DFT results

According to HISS, missing O atom near the interface of amorphous Y₂O₃ with amorphous SiO₂ (0.2 Å from interface 1 in a-SiO₂, coordinated by 2 Si and 1 Y) (remark: one site in one model; shallow levels aren't counted) has a stable charge state at the a-Y₂O₃ VBM of 2 e and a stable charge state with the Fermi level at the conduction band minimum of a-Y₂O₃ of 0.00 e.

At the DFT-HSE06 level, Se on O's site in monoclinic HfO2 (P21/c) (charge +1, spin 1/2, on the O site with 3 Hf at a mean 2.08 Å, about C1 symmetry, nucleus: O with 4 Hf at 2.17 to 2.27 Å, 2.81 Å from the atom with the most spin) (remark: this charge is never the stable one) shows a ¹⁷O A_iso of -26.6 MHz, a uniaxial hyperfine constant b of the oxygen-17 nucleus (A∥ = a + 2b) of -9.50 MHz, a ¹⁷O CQ of -0.61 MHz, an asymmetry parameter of the electric-field-gradient (EFG) tensor of 0.37, a Voronoi spin population of the atom of 0.065 electrons and a spin-up minus spin-down s occupation in the atom's PAW sphere of 0.003 electrons.

According to r2SCAN on HSE06 geometries, the (Cu_{Zn} + S_{O}) complex in wurtzite OZn (#186) (charge +1, spin 1, about Cs symmetry, nucleus: Cu with 3 O at 1.88 to 1.90 Å and 1 S at 2.24 Å, part of the defect and with the most spin) (remark: not checked against measurements; another electronic state than HSE06's) has an e²Qq/h for ⁶³Cu of -41.3 MHz.

At the DFT-r2SCAN level, the F-43m InSb host with silicon incorporated at 1.56% of the antimony lattice positions (2.3×10²⁰ cm⁻³) (periodic impurity array (q = 0), undoped r2SCAN+rVV10 latt. params., w/o SOC) (remark: the same calculation in HSE06 missed its lab check) shows an upward shift of the absorption onset energy of 0.254 eV, a hole effective mass from the plasma frequency of 0.367 m₀ and a bare plasma energy of 0.920 eV.

At the DFT-HSE06 level, the (C_{Si} + Hf_{Si}) complex in beta-N₄Si₃ (spin magnetic moments of 1 and 0 μB in charge states +1 and 0, respectively, metastable in charge state +1) (remark: from an extrapolated curve; such barriers missed their lab check, and real ones can be far lower) shows a height of the crossing point above the initial-state minimum in the configuration coordinate diagram, hole capture at q = 0 of 0.12 eV and a Marcus barrier for valence-band hole capture by the 0 charge state of 0.13 eV.

At the r2SCAN+rVV10 on rev-vdW-DF2 geometries level, an ordered monolayer of the phosphonic acid C10H6F17O3P (R-PO(OH)2 → RPO3H* + ½ H2, R = 1H,1H,2H,2H-perfluorodecyl) on bare Ni(111) surface (Γ = 2.4 molecules nm⁻², 1/cell) (remark: not checked against measurements; uncertain by about 0.2 μB) shows a FM slab spin moment difference, coated minus uncoated of -0.2 μB per molecule.

According to PBEsol on HSE06 geometries, Ti on In's site with added H (charge +2; 1.9 Å into the amorphous In3GaZn2O8 from the interface; nearest its centre are O at 1.9 Å, H at 2.0 Å and Ti at 2.0 Å) in a stack of a-Al₂O₃/a-In₃GaZn₂O₈ stack (remark: atoms' shifts narrowly missed their lab check; one small model of the interface) has an initial-state O 1s binding energy shift due to the defect, for a single atom 1.9 Å from the defect centre of 0.41 eV, an initial-state O 1s binding energy shift due to the defect, for a single atom 2.4 Å from the defect centre of 0.34 eV, an initial-state O 1s core-level shift (CLS) in binding energy due to the defect for a single atom at 2.5 Å from its centre (lower in value of 2 inequivalent sites there) of 1.06 eV, an initial-state O 1s core-electron binding energy shift (ΔCEBE) induced by the defect on one atom lying 2.5 Å from its centre, the higher in value of 2 classes at that radius of 1.74 eV, an initial-state O 1s binding energy shift due to the defect, for a single atom 2.6 Å from the defect centre of 0.34 eV and an initial-state Zn 2p binding energy shift due to the defect, for a single atom 2.6 Å from the defect centre of 0.57 eV.

At the r2SCAN with HSE06 band edges level, Fe_{Y} in C-type O₃Y₂ (Wyckoff 8a site, 6-fold coordinated by O, mean neighbour distance 2.28 Å) (remark: this method missed its lab check) shows a highest stable charge state of 2 e.

At the DD-r2SCAN level, the (Sb_{Si} + Te_{Si}) complex in diamond cubic Si (#227) (total magnetization (μB): 0 for q = +1, 1 for q = 0) (remark: it has rearranged away from the named sites; depends on the cell's size; such values missed their lab check) shows a classical (Franck-Condon) emission energy for radiative electron capture at charge +1 of 0.12 eV, a vertical absorption energy for exciting an electron from the defect at charge 0 to the conduction band of 0.19 eV, an Eem^vert (h⁺ capture, initial q = 0) of 0.96 eV and a vertical photoionisation energy for hole release from charge state +1 of 1.03 eV.

At the ωB97X-D3(BJ) level, the pre-reactive complex in the gas-phase insertion reaction of AlH(CH₃)₂ with GeH₂ to give Al(GeH₃)(CH₃)₂ (spin-zero state) shows a relative entropy at 298 K and 1 bar (vs. separated reactants) of -170.2 J/(mol K), a r_Al–H (extra reactant–reactant bond) of 1.76 Å, an Al-H MBO (additional reactant–reactant bond) of 0.42, a r_C–Ge (extra reactant–reactant bond) of 2.17 Å, a C-Ge MBO (additional reactant–reactant bond) of 0.66 and a Hirshfeld group charge Q of the atoms originating from the first reactant of 0.05 e.

According to DFT-PBEsol, the Mn_Si substitutional defect at the (103) symmetric [010]-tilt grain boundary in C11b MoSi₂ (Γ = 1/0.99 atoms/nm²) (remark: not checked against measurements) has a lowest segregation energy, referenced to a substitutional site in bulk MoSi₂ (negative values favour segregation) of -1.53 eV.

At the PBEsol ΔSCF on r2SCAN geometries level, the (Hf_{Ga} + Mg_{Ga}) complex in beta-Ga₂O₃ (charge 0, on the Ga site with 6 O at 1.94 to 2.07 Å, atom: Hf with 6 O at 1.97 to 2.19 Å, part of the defect) (remark: such values missed their lab check, which had only other elements; the frozen core may make Hf's shifts 10 to 20% too large) shows a Hf 4f binding energy minus that of hafnium substituting for gallium in charge state +1 of -0.51 eV.